| Formula | Case | Theory | Remark | Result |
|---|---|---|---|---|
| CHCHCHC* + O* -> CCHCHC* + OH* on Rh (211) | - | harmonic transition-state theory on RPBE//rev-vdW-DF2 | - | log10 k_fwd (s⁻¹ per site, unit coverages) at 200 °C 0.1; log10 k_fwd (s⁻¹ per site, unit coverages) at 300 °C 2.4; log10 k_fwd (s⁻¹ per site, unit coverages) at 400 °C 4.0; log10(k_rev/s⁻¹) at 300 °C, per site at unit coverages 0.9 |
| antiparallel bilayer of WS2 in AbA CbC stacking | sites labeled bottom to top, uppercase for anions and lowercase for cations | rev-vdW-DF2 | not checked against measurements | absolute VBM position (referenced to the vacuum above) -5.591 eV; conduction band minimum relative to the top vacuum level -4.113 eV |